DFT results

Formula  System  Method  Result
neutral Ge atom interacting with a neutral Sn atom in vacuum  for the lowest state found, signed by the polarity of the tin end  scalar-relativistic r²SCAN  μ at 0.7 Å separation 0.51 D; μ at 0.8 Å separation -1.06 D; μ at 0.9 Å separation -0.52 D; μ at 1 Å separation -0.08 D; μ at 1.1 Å separation 0.13 D; μ at 1.2 Å separation 0.26 D
neutral Se atom interacting with a neutral Sn atom in vacuum  for the lowest state found, signed by the polarity of the tin end  scalar-relativistic r²SCAN  μ at 0.3 Å separation -1.43 D; μ at 0.35 Å separation -2.00 D; μ at 0.4 Å separation 3.70 D; μ at 0.45 Å separation -1.33 D; μ at 0.5 Å separation -3.72 D; μ at 0.6 Å separation -1.02 D
gaseous NiCp2  -  PBE0-D3(BJ)  static dipole moment 0.00 D; HOMO energy level -5.26 eV; calculated HOMO/LUMO gap, ΔE(H-L) 4.28 eV; E_ZPE 439.7 kJ/mol; S°(298 K) 398 J/(mol K)
neutral Ti atom interacting with a neutral Lu atom in vacuum  for the lowest state found, signed by the polarity of the lutetium end  scalar-relativistic r²SCAN  μ at 2.2 Å separation 0.04 D
an isolated pair of neutral Pb and Bi atoms  lowest electronic state found, positive if the Bi end is positive  scalar-relativistic r²SCAN  μ at 1 Å separation -0.07 D; μ at 1.1 Å separation 0.21 D; μ at 1.2 Å separation 0.32 D; μ at 1.3 Å separation 0.29 D; μ at 1.4 Å separation 0.21 D; μ at 1.5 Å separation 0.11 D
gaseous ZnCl(OAc)  -  PBE0-D3(BJ)  dipole moment of the molecule, μ 3.55 D; HOMO energy level -8.49 eV; calculated HOMO-LUMO separation 7.39 eV; vibrational zero-point energy 137.8 kJ/mol; S°(298 K) 369 J/(mol K); harmonic frequency of the strongest IR band 1578 1/cm
gaseous AlF3(thf)  thf: tetrahydrofuran  PBE0-D3(BJ)  dipole moment of the molecule, μ 7.31 D; HOMO energy level -9.46 eV; calculated HOMO-LUMO separation 8.86 eV; vibrational zero-point energy 335.1 kJ/mol; S°(298 K) 426 J/(mol K); harmonic frequency of the strongest IR band 864 1/cm
neutral Ar atom interacting with a neutral Sc atom in vacuum  for the lowest state found, signed by the polarity of the scandium end  scalar-relativistic r²SCAN  μ at 1.8 Å separation -1.75 D; μ at 2 Å separation -2.78 D; μ at 2.2 Å separation -3.41 D; μ at 2.4 Å separation -2.72 D; μ at 2.6 Å separation -2.48 D; μ at 2.8 Å separation -2.14 D
gaseous GeH3(iPr)  name: isopropylgermane  ωB97M-V without VV10//ωB97X-D3(BJ)  permanent dipole moment (PDM) 0.86 D
neutral He atom interacting with a neutral Na atom in vacuum  for the lowest state found, signed by the polarity of the sodium end  scalar-relativistic r²SCAN  μ at 0.25 Å separation -0.55 D; μ at 0.3 Å separation -0.70 D; μ at 0.35 Å separation -0.76 D; μ at 0.4 Å separation -0.79 D; μ at 0.45 Å separation -0.81 D; μ at 0.5 Å separation -0.90 D
neutral Mg atom interacting with a neutral Sc atom in vacuum  for the lowest state found, signed by the polarity of the scandium end  scalar-relativistic r²SCAN  μ at 2.8 Å separation 1.28 D
gaseous AlH2(iPr-amd)  iPr-amd: N,N'-diisopropylacetamidinate  PBE0-D3(BJ)  static dipole moment 4.42 D; HOMO energy level -6.32 eV; calculated HOMO/LUMO gap, ΔE(H-L) 5.92 eV; E_ZPE 679.6 kJ/mol; S°(298 K) 499 J/(mol K)
neutral B atom interacting with a neutral Fe atom in vacuum  for the lowest state found, signed by the polarity of the iron end  scalar-relativistic r²SCAN  μ at 0.1 Å separation -0.97 D; μ at 0.125 Å separation -1.15 D; μ at 0.15 Å separation -1.22 D; μ at 0.2 Å separation -1.29 D; μ at 0.25 Å separation -1.50 D; μ at 0.3 Å separation -1.86 D
neutral O atom interacting with a neutral La atom in vacuum  for the lowest state found, signed by the polarity of the lanthanum end  scalar-relativistic r²SCAN  μ at 0.2 Å separation 3.02 D; μ at 0.25 Å separation 2.06 D; μ at 0.3 Å separation 3.63 D; μ at 0.4 Å separation -0.48 D; μ at 0.45 Å separation -0.12 D; μ at 0.5 Å separation 0.43 D
neutral He atom interacting with a neutral In atom in vacuum  for the lowest state found, signed by the polarity of the indium end  scalar-relativistic r²SCAN  μ at 1.3 Å separation -2.56 D; μ at 1.4 Å separation -2.32 D; μ at 1.5 Å separation -2.07 D; μ at 1.6 Å separation -1.83 D; μ at 1.8 Å separation -1.39 D; μ at 2 Å separation -1.02 D
neutral Mo atom interacting with a neutral Ag atom in vacuum  for the lowest state found, signed by the polarity of the silver end  scalar-relativistic r²SCAN  μ at 0.7 Å separation -3.89 D; μ at 0.8 Å separation -1.20 D; μ at 0.9 Å separation -3.92 D; μ at 1 Å separation -4.32 D; μ at 1.1 Å separation -4.60 D; μ at 1.2 Å separation -4.69 D